| crystal | space group | case | theory | result |
|---|---|---|---|---|
| YSc7N8 | Fm-3m | neutral Y-on-Sc antisite (site 1 of 2), 32-atom cell | DFT (PBEsol) | calculated gap between filled and empty levels 0.000 eV |
| SnGeSi₂O₈ | P-4, tetragonal | N-for-O substitution (N_O) (next to 1 Si), 1-in-16 replacement | DSH | calculated gap between filled and empty levels 6.329 eV; net spin moment of the cell 1 μB; largest spin moment on one atom 0.667 μB |
| Na₂AgTlF₆ | R3, rhombohedral | - | HSE06 hybrid DFT | calculated gap between filled and empty levels 2.701 eV |
| wurtzite indium arsenide | P6₃mc, hexagonal | Hf-for-In substitution (Hf_In), 1-in-18 replacement | DFT (PBEsol) | calculated gap between filled and empty levels 0.000 eV |
| Pb₈S₃Se₃Te₂ | Pm, monoclinic | In-for-Pb substitution (In_Pb) (site 1 of 8), 1-in-16 replacement | DFT-LDA | calculated gap between filled and empty levels 0.000 eV |
| K₂PtC₆N₆ | P-31m, trigonal | Ga-for-C substitution (Ga_C), 1-in-18 replacement | HSE12 | calculated gap between filled and empty levels 3.091 eV; net spin moment of the cell 1 μB; largest spin moment on one atom 0.658 μB |
| InCrO₂ | R-3m, rhombohedral | - | HSE06 hybrid DFT | calculated gap between filled and empty levels 0.068 eV; largest spin moment on one atom 2.899 μB |
| inverse perovskite Ca₃SnO | - | Ge-for-Sn substitution (Ge_Sn), 1-in-8 replacement | SG4 | calculated gap between filled and empty levels 0.000 eV |